crystal; symmetry; system; functional; ΔE_sub [eV]
rhombohedral Sr2PtNiO6; R-3; Pd_Ni, substitution level 1/4; mBEEF; 0.62
hexagonal Na3Ca3AlP4; P63mc; Sb_P (4-fold site), substitution level 1/16; DFT-PBEsol; 0.47
hexagonal Sc3RhAl3Si2; P-62m; Zn_Al, substitution level 1/9; DFT-HSE06; 0.31
trigonal Sc2C (discandium carbide); P-3m1; La_Sc, substitution level 1/18; DFT-PBEsol; 0.95